1. caesium lead bromide (CsPbBr3) (space group #63): HSE06 calculated energy gap 3.66 eV
2. Sm6TaO12 (space group R-3): PBEsol formation energy -3.20 eV atom⁻¹
3. In3Al3As5Sb (space group #156): MS-B86bl reflectance at 589 nm 37.12 %, refractive index n (λ = 589 nm) 4.027, extinction coefficient at 589 nm 0.590, refractive index n (λ = 193 nm) 1.071, extinction coefficient at 193 nm 2.396
4. In2CuMnS4 (space group Amm2): r2SCAN magnetic moment per atom 0.55 μB per atom